Calculated properties

r2SCAN predicts that Nb3Ru4Zn (P4/mmm) has a density of 10.27 g/cm³, an energy above competing phases of 13 meV/atom, a cohesive energy of 6.09 eV/atom and a states at Fermi level of 0.40 per eV per atom.

r2SCAN+rVV10 predicts that Au2Ga2HfZr (P-6m2, No. 187) has a density of 12.26 g/cm³, an energy above competing phases of -8 meV/atom, a cohesive energy of 5.04 eV/atom and a states at Fermi level of 0.29 per eV per atom.